Simulation summary

amorphous InGaZnO4 of low density (5.24 g/cm³), H atom (of a hydroxyl; nearest O at 0.967 and 2.33 Å; its O has Zn at 1.96 Å (which has 4 O), Zn at 2.01 Å (4 O)) at interstitial H (charge -1; as a hydroxyl; nearest metals Zn at 2.4 Å, Zn at 2.4 Å, Ga at 2.7 Å, In at 3.0 Å and Zn at 3.4 Å) by r2SCAN (remark: such values missed their lab check, which had only other elements; a learned potential made the glass; metals trap two of the electrons, and in HSE06 such forms are almost never as stable as charge +1; includes a lasting rearrangement of the glass) → C_Q(²H) 0.300 MHz, quadrupole asymmetry parameter η 0.03